r2SCAN+rVV10 predicts that the reaction Te-O + H2O → Te-OH + H-O of one molecule with one Te-O bond in glassy TeO<sub>2</sub> (initial structure without the molecule, one site selected for a low TS, d(Te–O) = 2.13 Å, ∠Te–O–Te = 112°, neighbors: 4 O (attacked Te), 2 Te (leaving O)) (remark: a learned potential made the glass) has a Bader charge on Te at the site of attack of 2.31 e and a Bader charge of the leaving oxygen of -1.16 e.